Relaxed structures from a DFT study of these cases:
- a 2-atom Bi cluster on Pt(111)
- a single Bi adatom on Pt(111)
- a 3-atom Bi cluster on Pt(111)
- a 4-atom Bi cluster on Pt(111)
- a 5-atom Bi cluster on Pt(111)
- a 6-atom Bi cluster on Pt(111)

They can include metastable forms and reference structures, such as a clean host or a free molecule. Learned potentials proposed many of the starting structures, and made any amorphous part.

A slab (Bi6Pt64, net moment 6.1 μB), relaxed in r2SCAN+rVV10 with the first 32 atoms held:
70
Lattice="11.1036 0 0 5.5518 9.616 0 0 0 25.3" pbc="T T F"
Pt 1.388 0.801 2
Pt 4.164 0.801 2
Pt 6.94 0.801 2
Pt 9.716 0.801 2
Pt 2.776 3.205 2
Pt 5.552 3.205 2
Pt 8.328 3.205 2
Pt 11.104 3.205 2
Pt 4.164 5.609 2
Pt 6.94 5.609 2
Pt 9.716 5.609 2
Pt 12.492 5.609 2
Pt 5.552 8.013 2
Pt 8.328 8.013 2
Pt 11.104 8.013 2
Pt 13.879 8.013 2
Pt 2.776 1.603 4.266
Pt 5.552 1.603 4.266
Pt 8.328 1.603 4.266
Pt 11.104 1.603 4.266
Pt 4.164 4.007 4.266
Pt 6.94 4.007 4.266
Pt 9.716 4.007 4.266
Pt 12.492 4.007 4.266
Pt 5.552 6.411 4.266
Pt 8.328 6.411 4.266
Pt 11.104 6.411 4.266
Pt 13.879 6.411 4.266
Pt 6.94 8.815 4.266
Pt 9.716 8.815 4.266
Pt 12.492 8.815 4.266
Pt 15.267 8.815 4.266
Pt 11.099 0.013 6.514
Pt 4.152 2.369 6.524
Pt 6.946 2.368 6.525
Pt 9.724 2.398 6.512
Pt 12.477 2.395 6.512
Pt 5.545 4.775 6.464
Pt 8.368 4.805 6.519
Pt 13.828 4.807 6.521
Pt 6.94 7.221 6.513
Pt 15.255 7.222 6.514
Pt 11.098 4.859 6.582
Pt 9.7 7.215 6.577
Pt 12.494 7.214 6.575
Pt 8.345 9.594 6.562
Pt 11.099 9.598 6.574
Pt 13.854 9.596 6.563
Pt 4.223 5.536 8.734
Pt 6.869 5.538 8.727
Pt 1.315 0.851 8.821
Pt 9.781 0.853 8.823
Pt 2.756 3.181 8.797
Pt 5.547 3.243 8.786
Pt 8.342 3.184 8.799
Pt 11.103 3.217 8.834
Pt 5.544 8.014 8.793
Pt 4.134 0.79 8.928
Pt 6.968 0.796 8.927
Pt 8.298 7.982 8.923
Pt 11.101 8.04 8.876
Pt 13.899 7.983 8.919
Pt 9.688 5.521 8.967
Pt 12.514 5.52 8.967
Bi 2.514 0.109 11.042
Bi 8.582 0.11 11.042
Bi 5.545 1.846 11.022
Bi 7.897 6.246 11.031
Bi 14.307 6.264 11.039
Bi 11.103 6.586 11.109

A slab (Bi6Pt64), relaxed in RPBE with the first 32 atoms held:
70
Lattice="11.2939 0 0 5.6469 9.7808 0 0 0 25.7336" pbc="T T F"
Pt 1.412 0.815 2.034
Pt 4.235 0.815 2.034
Pt 7.059 0.815 2.034
Pt 9.883 0.815 2.034
Pt 2.824 3.26 2.034
Pt 5.647 3.26 2.034
Pt 8.471 3.26 2.034
Pt 11.294 3.26 2.034
Pt 4.235 5.705 2.034
Pt 7.059 5.705 2.034
Pt 9.883 5.705 2.034
Pt 12.706 5.705 2.034
Pt 5.647 8.15 2.034
Pt 8.471 8.15 2.034
Pt 11.294 8.15 2.034
Pt 14.117 8.15 2.034
Pt 2.824 1.631 4.339
Pt 5.647 1.631 4.339
Pt 8.471 1.631 4.339
Pt 11.294 1.631 4.339
Pt 4.235 4.076 4.339
Pt 7.059 4.076 4.339
Pt 9.883 4.076 4.339
Pt 12.706 4.076 4.339
Pt 5.647 6.521 4.339
Pt 8.471 6.521 4.339
Pt 11.294 6.521 4.339
Pt 14.117 6.521 4.339
Pt 7.059 8.966 4.339
Pt 9.883 8.966 4.339
Pt 12.706 8.966 4.339
Pt 15.529 8.966 4.339
Pt 11.295 0.009 6.623
Pt 4.23 2.415 6.632
Pt 7.064 2.416 6.632
Pt 9.891 2.438 6.617
Pt 12.698 2.439 6.617
Pt 5.649 4.864 6.581
Pt 8.513 4.895 6.63
Pt 14.078 4.894 6.63
Pt 7.07 7.346 6.627
Pt 15.521 7.344 6.625
Pt 11.295 4.941 6.688
Pt 9.878 7.342 6.685
Pt 12.713 7.342 6.685
Pt 8.494 9.764 6.669
Pt 11.294 9.77 6.685
Pt 14.094 9.764 6.668
Pt 2.805 3.242 8.937
Pt 8.49 3.241 8.937
Pt 5.648 3.302 8.938
Pt 4.302 5.635 8.887
Pt 6.995 5.635 8.887
Pt 5.648 8.155 8.935
Pt 1.341 0.871 8.968
Pt 9.953 0.87 8.967
Pt 11.294 3.269 8.965
Pt 11.294 8.177 9.022
Pt 4.206 0.81 9.075
Pt 7.087 0.809 9.074
Pt 9.863 5.612 9.122
Pt 12.728 5.612 9.121
Pt 8.447 8.122 9.071
Pt 14.141 8.124 9.068
Bi 2.568 0.115 11.223
Bi 8.726 0.116 11.223
Bi 5.648 1.865 11.203
Bi 8.055 6.379 11.22
Bi 14.542 6.387 11.22
Bi 11.298 6.707 11.295

A slab (Bi6Pt64), relaxed in PBEsol with the first 32 atoms held:
70
Lattice="11.0829 0 0 5.5415 9.5981 0 0 0 25.2529" pbc="T T F"
Pt 1.386 0.799 1.996
Pt 4.156 0.799 1.996
Pt 6.927 0.799 1.996
Pt 9.698 0.799 1.996
Pt 2.771 3.199 1.996
Pt 5.542 3.199 1.996
Pt 8.312 3.199 1.996
Pt 11.083 3.199 1.996
Pt 4.156 5.599 1.996
Pt 6.927 5.599 1.996
Pt 9.698 5.599 1.996
Pt 12.469 5.599 1.996
Pt 5.542 7.998 1.996
Pt 8.312 7.998 1.996
Pt 11.083 7.998 1.996
Pt 13.853 7.998 1.996
Pt 2.771 1.6 4.258
Pt 5.542 1.6 4.258
Pt 8.312 1.6 4.258
Pt 11.083 1.6 4.258
Pt 4.156 4 4.258
Pt 6.927 4 4.258
Pt 9.698 4 4.258
Pt 12.469 4 4.258
Pt 5.542 6.399 4.258
Pt 8.312 6.399 4.258
Pt 11.083 6.399 4.258
Pt 13.853 6.399 4.258
Pt 6.927 8.799 4.258
Pt 9.698 8.799 4.258
Pt 12.469 8.799 4.258
Pt 15.239 8.799 4.258
Pt 11.084 0.007 6.504
Pt 4.15 2.379 6.51
Pt 6.935 2.38 6.509
Pt 9.707 2.397 6.5
Pt 12.461 2.398 6.5
Pt 5.543 4.776 6.458
Pt 8.349 4.801 6.509
Pt 13.822 4.8 6.508
Pt 6.934 7.207 6.504
Pt 9.692 7.199 6.547
Pt 12.478 7.2 6.547
Pt 15.236 7.206 6.503
Pt 8.327 9.587 6.534
Pt 11.084 9.592 6.539
Pt 13.841 9.587 6.534
Pt 11.085 4.838 6.557
Pt 4.22 5.536 8.72
Pt 6.868 5.535 8.72
Pt 1.322 0.852 8.797
Pt 9.764 0.852 8.797
Pt 2.757 3.184 8.784
Pt 5.544 3.239 8.772
Pt 8.329 3.183 8.784
Pt 11.084 3.21 8.803
Pt 5.544 8.004 8.788
Pt 11.084 8.029 8.82
Pt 4.131 0.798 8.868
Pt 6.953 0.797 8.868
Pt 9.681 5.518 8.928
Pt 12.491 5.52 8.927
Pt 8.297 7.974 8.871
Pt 13.873 7.976 8.869
Bi 2.55 0.101 11.016
Bi 8.537 0.103 11.016
Bi 5.543 1.8 10.999
Bi 7.906 6.283 11.016
Bi 14.271 6.291 11.017
Bi 11.088 6.603 11.076
